{"formula": "otherwise H-terminated Si(001)-2×1", "case": "cell's unreacted Si-H bonds (14, held in place) around the step GeH3* → GeH* + H2(g) (at the two atoms of one dimer (Ge-GeH3 and Ge-H)), 2.4 nm² surface cell", "xc": "PBEsol Born charges", "remark": "not checked against measurements; the product may have lower forms; rough, from few k-points", "summed infrared intensity of their stretches (after the step, field normal to the surface) [km/mol]": 167}